TaRuPt2 [I4/mmm, no. 139] was studied in r2SCAN, where its interband imaginary permittivity ε″ at 0.5 eV equals 48, its interband imaginary permittivity ε″ at 0.75 eV equals 37, its interband imaginary permittivity ε″ at 1 eV equals 32, its interband imaginary permittivity ε″ at 1.25 eV equals 32, its interband imaginary permittivity ε″ at 1.5 eV equals 37 and its interband imaginary permittivity ε″ at 2 eV equals 32.

Within r2SCAN+U, CeYbSi2O7 [C2, no. 5] is found to have an average QTAIM atomic volume of Ce of 17.9 Å3, an average QTAIM atomic volume of Yb of 13.3 Å3, an average QTAIM atomic volume of Si of 2.8 Å3 and an average QTAIM atomic volume of O of 15.8 Å3.

NiRh2Pt5 [Fmmm] was studied in r2SCAN, where its resistivity–mean free path product along the worst axis equals 7.75 ×10⁻¹⁶ Ω m² and its transport spin polarization equals -8 %.

BaPdTe [P-6m2, no. 187] was studied in r2SCAN+rVV10, where its formation energy per atom equals -1.36 eV per atom.

Within r2SCAN, Ca2PtSn3 [Fmmm, no. 69] is found to have an interband imaginary permittivity ε″ at 0.5 eV of 36, an interband imaginary permittivity ε″ at 0.75 eV of 26, an interband imaginary permittivity ε″ at 1 eV of 18, an interband imaginary permittivity ε″ at 1.25 eV of 12, an interband imaginary permittivity ε″ at 1.5 eV of 14 and an interband imaginary permittivity ε″ at 2 eV of 24.

C22H20N2O3 [P1] was studied in r2SCAN+rVV10, where its splitting of the top two valence bands equals 0.99 eV.

ScCo4Ge2 [P42/mnm, no. 136] was studied in r2SCAN, where its resistivity–mean free path product along the worst axis equals 21.0 ×10⁻¹⁶ Ω m² and its transport spin polarization equals 73 %.

K2SrNpS4 [P2/m] was studied in r2SCAN+rVV10, where its Js equals 0.16 T.

Within r2SCAN, β-rubidium carbonate (remark: elastically unstable) is found to have a 11 component of the elastic stiffness tensor in Voigt notation of 18.0 GPa, a 12 component of the elastic stiffness tensor in Voigt notation of 18.6 GPa, a 13 component of the elastic stiffness tensor in Voigt notation of 15.2 GPa, a 22 component of the elastic stiffness tensor in Voigt notation of 64.9 GPa, a 23 component of the elastic stiffness tensor in Voigt notation of 17.7 GPa and a 33 component of the elastic stiffness tensor in Voigt notation of 42.3 GPa.

Within r2SCAN, Ca2Pd4Sn3Sb [P-4m2, no. 115] is found to have a R(450 nm) of 37 %, a R(550 nm) of 63 %, a R(633 nm) of 68 % and a R(650 nm) of 69 %.

CaCO3·H2O [P31] was studied in r2SCAN+rVV10, where its valence-band hole effective mass within the ab plane equals 39 m0.

Within r2SCAN+rVV10 shifted to the HSE06 gap, K2Na3SiP3 [Pnma, no. 62] is found to have a n∞ of 2.39, an ε∞ of 5.71, a n(589 nm) of 2.74, a long-wavelength birefringence of 0.448, a birefringence at 589 nm of 0.793 and a direct optical absorption onset E_onset at 1 μm⁻¹ of 1.85 eV.